Simulation summary

AuClCsRb(11-20) surface (R3m), 14.4 Å thick
functional: r2SCAN
EA: 1.59 eV

CdMgTe3Zn(010) surface (Cm), 6.7 Å thick
functional: HISS+SOC
EA: 3.25 eV

BrCl4Na5(010) surface (C2/m), 4.0 Å thick
functional: HISS
EA: 1.67 eV

Br2Cl4Rb2Ru(100) surface (I4/mmm), 10.7 Å thick
functional: r2SCAN
EA: 5.81 eV

HfS6SnZr (R3), freestanding sheet, N = 3 layers
functional: r²SCAN+D3(BJ)+SOC
EA: 5.87 eV

Mn2O8Sn3(110) surface (C2/m), 10.5 Å thick
functional: WC
EA: 5.05 eV

CdHg4Se2Te3(11-20) surface (R3m), 4.5 Å thick
functional: r2SCAN
EA: 3.85 eV

Bi2Sb2Sc2Te9, freestanding sheet
functional: r2SCAN
EA: 4.21 eV

Mo3S5Te (Cm), freestanding sheet, N = 2 layers
functional: r²SCAN+SOC
remark: doubtful
EA: 3.70 eV

In2STe(110) surface (Pmn2_1), 9.4 Å thick
functional: AM05
EA: 4.13 eV

stannite CdCu2GeS4(100) surface, 13.6 Å thick
functional: PBEsol
EA: 5.11 eV

NaBeP (P63/mmc), (11-20) surface, 9.2 Å film
functional: SOGGA
EA: 3.04 eV

Cd3Hg2Se5 (R3m), (11-20) surface, 4.3 Å film
functional: HSEsol
EA: 3.79 eV

CsNaPo(100) surface (P4/nmm), 8.0 Å thick
functional: LDA
EA: 2.42 eV

As2K(010) surface (C2/m), 10.9 Å thick
functional: HSE06
EA: 3.00 eV

AuO2Rh(10-10) surface (P6_3/mmc), 8.0 Å thick
functional: r2SCAN
EA: 4.81 eV

SrHOI (Pnma), (010) surface, 6.3 Å film
functional: r2SCAN
EA: 1.53 eV

AsGaIn2Sb2(100) surface (I-4m2), 4.4 Å thick
functional: HISS+SOC
EA: 3.73 eV

Bi2O2S (Pnnm), (100) surface, 3.8 Å film
functional: HSE06
EA: 2.98 eV

As3Ga5PSb(010) surface (Cm), 6.0 Å thick
functional: HISS+SOC
EA: 4.65 eV

AsNSr2Zn(010) surface (P2_1/m), 8.0 Å thick
functional: N12-SX
EA: 2.19 eV

Hf2SSe3 (Pmn21), sheet, 3 layers
functional: r²SCAN+D3(BJ)
remark: doubtful
EA: 5.00 eV

FrKCl2 (R-3m), (11-20) surface, 11.7 Å film
functional: HSE06
EA: 1.24 eV

Al4AsSb3(11-20) surface (P3m1), 8.5 Å thick
functional: PBEsol
EA: 3.90 eV